- CaInF<sub>5</sub> (space group C2/c): r²SCAN net moment 0.00 μB per atom
- ZnTe (space group F-43m): r²SCAN electronic permittivity by r2SCAN 7.84 [experimental value: electronic permittivity = 7.3 (cubic, 300 K)]
- double perovskite La<sub>2</sub>FeCrO<sub>6</sub> (space group P2<sub>1</sub>/c): r²SCAN+U bulk modulus 180 GPa
- Li2ZnW2O8 (space group P-1): r²SCAN+U net moment 0.00 μB per atom
- CuIn2AsTe2 (space group Cc): r²SCAN+rVV10 net moment 0.00 μB per atom
- ErWC<sub>2</sub>(101) surface (space group Pnma): r²SCAN adsorption energy of H by r2SCAN -1.25 eV
- K<sub>2</sub>P<sub>2</sub>S<sub>6</sub> (space group Immm): HSE computed least direct gap 2.74 eV
- Ca<sub>3</sub>SnSe<sub>4</sub> (space group R-3m): HSE computed least direct gap 2.06 eV
- Zn<sub>2</sub>Sc<sub>2</sub>O<sub>5</sub> (space group R3m): r²SCAN density 4.55 g/cm³, energy above competing phases 106 meV/atom, cohesive energy 5.57 eV/atom
- TaRu<sub>3</sub> (space group Pm-3m): r²SCAN energy of formation -0.20 eV per atom
- GdNiGa<sub>2</sub> (space group Cmcm): r²SCAN largest atomic moment 7.10 μB, magnetisation 1.21 T, size of the spin polarisation at Fermi level 25 %, lead of parallel spins over the best other order 9 meV per magnetic atom
- Cu2GaAlSe2S2 (space group C2): r²SCAN electronic permittivity by r2SCAN 7.33
- HoCrO3 (space group Pnma): r²SCAN+U volume 10.8 Å³ per atom
- FeTa2O6 (space group P42/mnm): r²SCAN (remark: the magnetic order is undecided) largest atomic moment 3.47 μB, magnetisation 0.45 T [experimental value: ordered moment = 4.08 μB (for Fe)]
- TaFePt<sub>2</sub> (space group I4/mmm): r²SCAN shear modulus 118 GPa, Young's modulus 307 GPa
- δ-FeAl<sub>3</sub>Si<sub>2</sub> (space group Pbcn), temperature: 1600: PET-MAD, by classical dynamics mean linear thermal expansion from 300 K to 1600 K in dynamics under a universal potential 14.4 10⁻⁶/K
- Ta<sub>6</sub>W<sub>3</sub>Re(113) surface (space group P2<sub>1</sub>/m): r²SCAN work function 4.81 eV
- inverse trirutile Cr<sub>2</sub>WO<sub>6</sub> (space group P4<sub>2</sub>/mnm): r²SCAN+rVV10 net moment 0.00 μB per atom
- LiSb3O4I2 (space group Amm2): r²SCAN electronic permittivity by r2SCAN 6.91
- Lu7GaTa8O32 (space group C2): r²SCANh density 9.40 g/cm³, energy above competing phases 15 meV/atom
- Mg2RhIn5 (space group P4/mmm): r²SCAN (remark: the magnetic order is undecided) largest atomic moment 0.22 μB, magnetisation 0.01 T, size of the spin polarisation at Fermi level 5 %, lead of parallel spins over the best other order 1 meV per magnetic atom
- Sc<sub>5</sub>Tl<sub>4</sub> (space group P6<sub>3</sub>/mcm): r²SCAN+rVV10 density 8.36 g/cm³, energy above competing phases 2 meV/atom, cohesive energy 3.78 eV/atom, states at Fermi level 0.64 per eV per atom
- CuCd2InS4 (space group I-42m): r²SCAN+rVV10 density 4.82 g/cm³, energy above competing phases 10 meV/atom, cohesive energy 3.41 eV/atom
- NbIn (space group P4/mmm): r²SCAN+rVV10 net moment 0.00 μB per atom